Simulation summary

UIr2Be2 [I4/mmm]
functional: r2SCAN
density ρ: 13.99 g/cc
atomisation energy per atom: 5.91 eV/atom
density of states at the Fermi level: 0.65 per eV per atom

Na2GeS3 [Cc, no. 9]
functional: r2SCAN+rVV10
density ρ: 2.45 g/cc
signed distance to the hull of all other phases (positive above): 49 meV/atom
atomisation energy per atom: 3.54 eV/atom
experimental value: Na2GeS3 (monoclinic, P21/c): density = 2.51 g/cm³